DFT results

Within r2SCAN with HSE06 band edges, a Mg dopant on a Tb site in α-Tb$_{2}$S$_{3}$ (site 4c at 0.01 0.25 0.19, in the growth that favours it most) is found to have a formation energy with Fermi level at valence band top (charge +1) of 0.97 eV, a formation energy with Fermi level at valence band top (charge 0) of 1.31 eV and a formation energy with Fermi level at valence band top (charge -1) of 1.72 eV.
A La dopant on a Hg site in ordered Mg$_{0.5}$Hg$_{0.25}$Zn$_{0.25}$S (I$\bar{4}$2m) (in the growth that favours it most) was studied in r2SCAN with HSE06 band edges (remark: further charges may be stable), where its formation energy with Fermi level at valence band top (charge +1) equals -0.17 eV and its formation energy with Fermi level at valence band top (charge -1) equals 5.38 eV.